Simulation summary

LC-ωPBE-D3(BJ)/SMD//B3LYP-D4 run on the aqueous cleavage of the Ge-H bond of Ge(GeH3)(OH)2-H (a cluster model of germanium) by water, 3 further explicit waters, in pure water, associative path (remark: this method missed its lab check; ωB97M-V's barriers for Ge and SiGe are far above those from measured etch rates) finished: Gibbs energy barrier at 25 °C (largest rise from the reactants or any minimum reached first) = 151.4 kJ/mol, log10 of the Eyring rate per bond in s⁻¹ (25 °C, in pure water) = -13.7
LC-ωPBE-D3(BJ)/SMD//B3LYP-D4 run on the aqueous cleavage of the Si-N bond of Si(OH)2-NH in the ring Si(OH)2NH(SiH2NH) (a cluster model of silicon nitride) by HF with H3O⁺, 3 further explicit waters, etchant at 1 mol/L, its parts already together, an alternative to the lowest path found, associative path (remark: this method missed its lab check; rough, as a constrained structure stands in for a saddle; ωB97M-V's Si-N barriers are far below those from measured etch rates) finished: Gibbs energy barrier at 25 °C (largest rise from the reactants or any minimum reached first) = 15.6 kJ/mol